Q: What does DD-PBE0 give for missing oxygen atom in amorphous In-Sn-Zn oxide with In, Sn and Zn in the atomic ratio 4:1:1 (mean over sites) (remark: a learned potential made the glass; leaves out levels buried in the valence band, so may be too shallow; some of its traps are shallow in r2SCAN, and may ionise in a larger cell)?
A: The ε_def − E_CBM (occupied Kohn-Sham level), q = 0 is -1.38 eV.